First-principles data

Q: What does EV93 give for CsLuS2O8 in P-3m1?
A: The average ε∞ is 2.363, the mean long-wavelength refractive index is 1.537 and the optical birefringence (extraordinary minus ordinary) is -0.021.

Task: estimate the GGA-PBEsol result for K2CaCdSb2 in P-4m2 (remark: doubtful).
Answer: average ε∞ 8.557 and mean long-wavelength refractive index 2.925

Q: What does GGA-PBEsol give for Cd2SrWO6 in C2/m?
A: The average ε∞ is 5.493 and the mean long-wavelength refractive index is 2.344.

Task: estimate the GGA-PBEsol result for RbAgZnS2 in C2/c (on the lattice of RbNaZnS2) (remark: doubtful).
Answer: average ε∞ 6.053 and mean long-wavelength refractive index 2.460

Q: What does GGA-PBEsol give for ordered MgS0.5Te0.5 in I-42d?
A: The average ε∞ is 5.074, the mean long-wavelength refractive index is 2.253 and the optical birefringence (extraordinary minus ordinary) is 0.010.

Task: estimate the r²SCAN result for MgZnCd2Te4 in Cm.
Answer: average ε∞ 6.854 and mean long-wavelength refractive index 2.618

Q: What does r²SCAN give for Na2CdSSe in Cm?
A: The average ε∞ is 4.917 and the mean long-wavelength refractive index is 2.217.

Q: What does LDA give for HgCN2 in R-3m (remark: doubtful)?
A: The average ε∞ is 6.802 and the mean long-wavelength refractive index is 2.608.

Task: estimate the r²SCAN result for InTaF6 in R-3.
Answer: average ε∞ 2.035, mean long-wavelength refractive index 1.427 and optical birefringence (extraordinary minus ordinary) 0.000

Q: What does GGA-PBEsol give for SrPbCl4 in P4/mmm?
A: The average ε∞ is 3.865, the mean long-wavelength refractive index is 1.966 and the optical birefringence (extraordinary minus ordinary) is -0.035.

Task: estimate the r2SCAN+D3(BJ)-ATM result for RbTaF6 in Fm-3m (+2% uniaxial strain along [001], other dimensions held).
Answer: average ε∞ 1.651, mean long-wavelength refractive index 1.285 and optical birefringence (extraordinary minus ordinary) -0.002

Task: estimate the r²SCAN result for In2O3 in C2/m.
Answer: average ε∞ 4.852 and mean long-wavelength refractive index 2.203
When In2O3 (Ia-3) is measured, the electronic permittivity is 4.5. When In2O3 (cubic, Tl2O3 type, Ia-3) is measured, the refractive index is 2.08 (at 589.3 nm).